MACE-MPA-0 (machine-learned potential) predicts that Mn4Fe3CoAl4 (No. 107) has a polycrystalline transverse sound velocity of 3.733 km s⁻¹ and a Debye temperature from elastic constants of 538.6 K.
PET-OMat-S (machine-learned potential) predicts that V2Zn3HgGa2 (No. 69) has a polycrystalline transverse sound velocity of 2.422 km s⁻¹ and a Debye temperature from elastic constants of 323.9 K.
PBEsol predicts that FeBiO4 (No. 109) has a polycrystalline transverse sound velocity of 2.272 km s⁻¹ and a Debye temperature from elastic constants of 329.6 K.
r2SCAN gives Li4Si2SeS5 (Cm) a polycrystalline transverse sound velocity of 2.882 km s⁻¹ and a Debye temperature from elastic constants of 351.2 K.
PBE0-1/3 predicts that Ba6Au3Sb2As (Immm) has a polycrystalline transverse sound velocity of 1.729 km s⁻¹ and a Debye temperature from elastic constants of 176.2 K.
PET-OMat-S (machine-learned potential) gives Fe2PdMn5Co (Cm) a polycrystalline transverse sound velocity of 2.950 km s⁻¹ and a Debye temperature from elastic constants of 426.7 K.
PET-OMAD-S (machine-learned potential) predicts that Hf3TaPt4Si4 (No. 6) has a polycrystalline transverse sound velocity of 2.523 km s⁻¹ and a Debye temperature from elastic constants of 336.2 K.
PBEsol predicts that Ti6IrCo (No. 139) has a polycrystalline transverse sound velocity of 2.977 km s⁻¹ and a Debye temperature from elastic constants of 401.7 K.
PET-OMat-S (machine-learned potential) gives Sr2Zn2In3Ga3 (C2) a polycrystalline transverse sound velocity of 1.486 km s⁻¹ and a Debye temperature from elastic constants of 171.2 K.
PET-OMat-S (machine-learned potential) predicts that Re3PtFe4 (No. 42) has a polycrystalline transverse sound velocity of 3.000 km s⁻¹ and a Debye temperature from elastic constants of 426.2 K.
PET-OMAD-S (machine-learned potential) predicts that Ir4Sb4SeS3 (No. 146) has a polycrystalline transverse sound velocity of 2.841 km s⁻¹ and a Debye temperature from elastic constants of 354.5 K.
PET-OMAD-S (machine-learned potential) predicts that V3MoRu12 (No. 44) has a polycrystalline transverse sound velocity of 3.347 km s⁻¹ and a Debye temperature from elastic constants of 469.8 K.
PET-OMAD-S (machine-learned potential) predicts that In3Bi3SeS7 (Cm) has a polycrystalline transverse sound velocity of 1.266 km s⁻¹ and a Debye temperature from elastic constants of 143.0 K.
PET-OMat-S (machine-learned potential) predicts that LaTlInBiSe4 (P2/m) has a polycrystalline transverse sound velocity of 1.608 km s⁻¹ and a Debye temperature from elastic constants of 168.9 K.
MACE-MPA-0 (machine-learned potential) predicts that HfU3N4 (Pm-3m) has a polycrystalline transverse sound velocity of 2.481 km s⁻¹ and a Debye temperature from elastic constants of 345.6 K.
SevenNet-l3i5 (machine-learned potential) gives Zr5TiGa2C2 (Amm2) a polycrystalline transverse sound velocity of 2.704 km s⁻¹ and a Debye temperature from elastic constants of 347.9 K.
r2SCAN gives MgCd3Sc6Ag2 (No. 107) a polycrystalline transverse sound velocity of 2.627 km s⁻¹ and a Debye temperature from elastic constants of 314.0 K.
PET-MAD-S 1.6 (machine-learned potential) gives Au4Mg2SiGeS6Se2 (No. 8) a polycrystalline transverse sound velocity of 1.686 km s⁻¹ and a Debye temperature from elastic constants of 199.3 K.
PBEsol gives Al2MnWO8 (No. 65) a polycrystalline transverse sound velocity of 4.480 km s⁻¹ and a Debye temperature from elastic constants of 697.7 K.
SevenNet-0 (machine-learned potential) gives Sn8As6SeS (No. 71) a polycrystalline transverse sound velocity of 2.079 km s⁻¹ and a Debye temperature from elastic constants of 235.8 K.
PET-OMat-S (machine-learned potential) predicts that InGa2B2N5 (No. 1) has a polycrystalline transverse sound velocity of 4.642 km s⁻¹ and a Debye temperature from elastic constants of 718.2 K.
HSE06 gives CsRbSr2Sb2 (No. 99) a polycrystalline transverse sound velocity of 1.352 km s⁻¹ and a Debye temperature from elastic constants of 124.5 K.
PET-OMAD-S (machine-learned potential) predicts that Ag2Nb2SeS5 (Cm) has a polycrystalline transverse sound velocity of 2.332 km s⁻¹ and a Debye temperature from elastic constants of 296.7 K.
PET-OMAD-S (machine-learned potential) predicts that Mg2SnSiAs4 (No. 82) has a polycrystalline transverse sound velocity of 2.350 km s⁻¹ and a Debye temperature from elastic constants of 266.4 K.